DFT results

[r2SCAN+rVV10 with HSE06 band edges] tetragonal Nb5Se4 (110) contact to monoclinic B4C (010) (remark: this method failed a lab check: a barrier's change between two metals on one substrate): Schottky barrier to the conduction band = 2.16 eV, Schottky barrier to the valence band = 1.63 eV
[r2SCAN+rVV10] film of cubic PtSn2 (111) on monoclinic Co2Al9 (101): shortest interatomic distance across the interface = 2.45 Å, Φ(film) − Φ(substrate) = 0.107 eV
[r2SCAN+rVV10] ML SnO contacted by Pd (100) (remark: the sheet didn't stay whole): energy per unit area to separate the interface into unrelaxed slabs = 2.57 J/m2, monolayer–substrate separation = 2.08 Å, work function Φ of the contact = 5.14 eV, change in vacuum level upon adsorption of the 2D material = -0.857 eV
[r2SCAN+rVV10 with HSE06 band edges] cubic CaF2 (111) with a cubic BaO (100) overlayer: valence band discontinuity ΔE_v (positive if higher in the film) = 4.70 eV, conduction band discontinuity ΔE_c (positive if higher in the film) = -1.57 eV
[r2SCAN+rVV10 with HSE06 band edges] fcc Au (100) contact to tetragonal PdSe (001) (remark: this method failed a lab check: a barrier's change between two metals on one substrate): Schottky barrier to the conduction band = 0.206 eV, Schottky barrier to the valence band = 0.702 eV
[r2SCAN+rVV10 with HSE06 band edges] hexagonal TaB2 (0001) contact to palmierite-type Ba3P2O8 (0001) (remark: this method failed a lab check: a barrier's change between two metals on one substrate): Schottky barrier to the conduction band = 6.19 eV, Schottky barrier to the valence band = 0.871 eV
[r2SCAN] Tl impurity in Ni at T = 550 K: grain boundary segregation free energy = -0.948 eV, strongest segregation energy = -1.35 eV, lattice volume expansion per solute atom = 10.9 Å³
[r2SCAN+rVV10 with HSE06 band edges] cubic GaAs (111)A with an α-Mg3Sb2 (0001) overlayer, lattice match 3: valence band discontinuity ΔE_v (positive if higher in the film) = -0.185 eV, conduction band discontinuity ΔE_c (positive if higher in the film) = -0.973 eV
[r2SCAN+rVV10] film of δ-Ni2Si (101) on tetragonal Mo2B (101): work of separation W_sep = 4.74 J/m2, shortest interatomic distance across the interface = 2.05 Å, Φ(film) − Φ(substrate) = 0.897 eV
[r2SCAN+rVV10] film of rhombohedral Pt3Te4 (0001) on trigonal Ti2O (0001): work of separation W_sep = 2.49 J/m2, shortest interatomic distance across the interface = 2.56 Å, Φ(film) − Φ(substrate) = 0.0115 eV
[r2SCAN+rVV10 with HSE06 band edges] rhombohedral Sb2Te2Se (0001) with an orthorhombic MgSiN2 (010) overlayer: valence band discontinuity ΔE_v (positive if higher in the film) = -1.67 eV, conduction band discontinuity ΔE_c (positive if higher in the film) = 3.71 eV
[r2SCAN+rVV10] ML HfSe2 contacted by Pd (110): energy per unit area to separate the interface into unrelaxed slabs = 1.40 J/m2, monolayer–substrate separation = 2.09 Å, work function Φ of the contact = 4.85 eV, change in vacuum level upon adsorption of the 2D material = 0.207 eV